AgSe₈Zr₄ in R-3m by r2SCAN+rVV10 → bulk modulus 42 GPa